crystal, method, remark, activation barrier from the separately adsorbed reactants [eV]
CCHCH2CCCH2CH2CO* + O* → CCHCHCCCH2CH2CO* + OH* step on the (0001) surface of Ru, rev-vdW-DF2, this method missed its lab check, 1.46